DFT results

We ran scalar-relativistic r2SCAN on an isolated pair of neutral Pt and Au atoms (lowest electronic state found, spin-unrestricted) and found that its ⟨S^2⟩ at 0.45 Å separation is 1.78, its ⟨S^2⟩ at 0.5 Å separation is 0.76, its ⟨S^2⟩ at 0.6 Å separation is 0.75, its ⟨S^2⟩ at 0.7 Å separation is 0.76, its ⟨S^2⟩ at 0.8 Å separation is 0.76 and its ⟨S^2⟩ at 0.9 Å separation is 0.76.